crystal & space group & theory & volume [Å³/atom] \\
\hline
Rb4IrO4 & No. 12 & r2SCAN meta-GGA & 21.4 \\
Au7Hg & No. 225 & GGA-PBEsol & 17.4 \\